| formula | symmetry | case | method | electron affinity [eV] |
|---|---|---|---|---|
| In₃Ga₂P₅(100) | I-4m2 | 8.0 Å film | LDA | 4.21 |
| CdHg₃Se₂Te₂(11-20) | R3m | 11.2 Å film | HSE12 | 4.33 |
| Ag₂H₂F₅(100) | Immm | 7.1 Å film | PBEsol | 6.66 |
| GaAlSb2 | I-42d | (110) surface, 8.7 Å film | r²SCAN | 3.99 |
| Sc₃AlN₄(001) | Pmmn | 12.3 Å film | HSE03 | 2.27 |
| Rb₃TaSe₂Po₂(110) | Fmm2 | 17.0 Å film | r²SCAN | 3.11 |
| Ga₂AlSb₃(100) | Cmc2₁ | 19.4 Å film | TASK | 3.26 |
| CaAl2Se4 | I422 | (100) surface, 7.4 Å film | SCAN | 3.08 |